First-principles data

We ran r2SCAN on the Va_{Si}-Mg_{Si} associate in 4H-SiC (space group #186) (kk configuration on Si sites, total magnetic moment 1 μ_B for q = +1 and 0 μ_B for q = 0) (remark: the spin is unsure; may be a broken-symmetry spin state; the same atoms are lower as another defect; such values missed their lab check) and found that its PL band width W(0 K) for electron capture by the +1 state is 0.37 eV.
We ran DD-r2SCAN on the C_{Si}-C_{Si} associate in β-Si3N4 (space group #176) (μ_tot(q = 0) = 0 μB, μ_tot(q = -1) = 1 μB, q = -1 in a metastable atomic configuration) (remark: one charge is never the lowest (negative U); the pair isn't bound at some charges; such values missed their lab check) and found that its PL band width W(0 K) for electron capture by the 0 state is 0.58 eV and its free-to-bound emission linewidth at 0 K (hole capture in charge state -1) is 0.86 eV.